Calculated properties

Cu3TaTe4 (P-43m); PET-OMat-S (machine-learned potential); cell volume per atom 27.1 Å³ per atom
As<sub>4</sub>CaMg<sub>5</sub> (P-3m1, no. 164); PBEsol; incompressibility 55 GPa
S<sub>8</sub>TiV<sub>2</sub>Zr (C2/m, no. 12); r2SCAN+D3(BJ); formation enthalpy -1.36 eV per atom
HfSe3 (P21/m), -1.5% biaxial strain in the (001) plane, other dimensions held; HISS; calculated min. direct gap 1.396 eV
CuHfInRh (F-43m, no. 216); SevenNet-0 (machine-learned potential); polycrystalline shear modulus in the Voigt-Reuss-Hill approximation 14.53 GPa; VRH Young's modulus 42.31 GPa; C<sub>11</sub> 160.5 GPa; C<sub>12</sub> 157.7 GPa; C<sub>44</sub> 41.82 GPa; ν<sub>H</sub> 0.456
Ca2CdO3 (Immm); PBEsol; conduction-band effective mass 0.33 m₀
Sr2K2AsPO8 (Amm2), on the lattice of Sr2Ag2AsPO8; r²SCAN (remark: without LO-TO splitting); highest optical phonon frequency at Γ 1109 cm^-1
lanthanum sesquioxide (La<sub>2</sub>O<sub>3</sub>) (Pnma, no. 62); PBEsol; ε(0) 36.1 [observed: La2O3 (P-3m1): static permittivity = 30 (approximate value)]
lanthanum orthoniobate (LaNbO<sub>4</sub>) (P2/c, no. 13), fixed LuNbO<sub>4</sub> cell; HSE06+BSE (remark: doubtful); binding energy of the lowest zero-momentum exciton 0.812 eV; n<sub>BSE</sub>(589 nm) 2.303 [observed: unstrained LaNbO4 (C2/c): refractive index = 2.2 (at 589 nm, greatest principal value)]
S<sub>3</sub>Te<sub>4</sub>Zn<sub>7</sub> (Imm2, no. 44); r²SCAN; cell volume per atom 24.4 Å³ per atom
Ga3AlN4 (R3m), -0.8% uniaxial strain along [11-20]; GFN1-xTB (tight binding); strain energy 0.369 meV/atom; uniaxial stress (tension positive) -1.156 GPa
IrNbTaV (F-43m, no. 216); PBEsol (remark: without LO-TO splitting); highest optical phonon frequency at Γ 233 cm^-1
Au<sub>2</sub>PtSc<sub>3</sub> (P4/mmm, no. 123); PBEsol; minimum optical phonon frequency ω<sub>min</sub> at the Γ point (imaginary modes negative) 53.46 cm^-1
Pt<sub>5</sub>W (P-62m, no. 189); PBEsol; incompressibility 307 GPa
Ir3Zn (P4/mmm); SCAN+rVV10; cell volume per atom 13.5 Å³ per atom
BSTa (R-3m, no. 166), fixed TaBSe cell; HSEsol; mean density of states in a window of roughly ±0.2 eV centred on E<sub>F</sub> 0.128 states/eV per atom